Q: What does MS-PBEl give for intermetallic TiIrRhAl6 (space group No. 99)?
A: The E_f is -0.46 eV atom⁻¹.

Task: estimate the DD-RSH-CAM result for delafossite copper aluminum oxide (space group No. 166) ((11-20)-plane biaxial strain: -2%).
Answer: calculated electronic band gap 4.47 eV